Calculated properties

HSE06 run on Ti4MoWAl6 in C2/m finished: electronic density of states near the Fermi level (within about 0.4 eV) = 0.482 states/eV per atom, Voigt–Reuss–Hill shear modulus = 70.13 GPa, E_Hill = 180.9 GPa, Poisson's ratio from the Hill-averaged bulk and shear moduli = 0.290, longitudinal sound velocity vl (polycrystalline) = 6.482 km s⁻¹, transverse acoustic velocity vT in polycrystalline form = 3.528 km s⁻¹
PBEsol run on Ca4SnN4 (calcium tin nitride) in P-1, No. 2 finished: Voigt–Reuss–Hill shear modulus = 41.23 GPa, E_Hill = 107.3 GPa, Poisson's ratio from the Hill-averaged bulk and shear moduli = 0.301, longitudinal sound velocity vl (polycrystalline) = 6.188 km s⁻¹, transverse acoustic velocity vT in polycrystalline form = 3.301 km s⁻¹
rVV10 run on MoZrSnSe6 (molybdenum zirconium tin selenide) in R3, No. 146 finished: average volume per atom = 26 A^3/atom
rMS-RPBEl run on AlAsB5P5 in Pm, No. 6, +2% uniaxial deformation along [010] finished: calculated energy band gap = 0.3 eV
r2SCAN0 run on CuAlTe2 (copper aluminum telluride) in I-42d, No. 122, +3% (100) biaxial strain finished: average volume per atom = 28 A^3/atom
rVV10 run on GePdSe4 in P2/m, No. 10 (remark: without LO-TO splitting) finished: highest phonon wavenumber at q = 0 (without LO–TO splitting) = 232 cm-1
optPBE-vdW run on TiAlSe (titanium aluminum selenide) in P4/nmm, No. 129, lattice fixed to that of ZrAlSe finished: wavenumber of the lowest-lying optical phonon at the Brillouin zone centre (negative if imaginary) = 71.93 cm-1
HSE03 run on HfNb3CN3 in Pm-3m finished: bulk modulus B = 322 GPa
r2SCAN run on CoCu8 intermetallic in I4/mmm, No. 139 finished: average volume per atom = 11 A^3/atom
SG4 run on Ge2O8TiZr in Immm, No. 71, 5 GPa finished: wavenumber of the lowest-lying optical phonon at the Brillouin zone centre (negative if imaginary) = 24.45 cm-1
r2SCAN-L run on MgTiAu2Si2 (magnesium titanium gold silicide) in P-6m2, No. 187 (remark: doubtful: it includes the strain energy of another functional's geometry) finished: formation energy from the elements = -0.4 eV atom⁻¹
r2SCAN run on As2SeTe2 in P2_1/m, No. 11 finished: volumetric mass density = 5.584 g/cm^3, avg. NN distance rNN = 2.661 angstrom, cell length a = 5.843 angstrom, lattice constant b = 3.870 angstrom, mean first-shell distance at the As site = 3.003 angstrom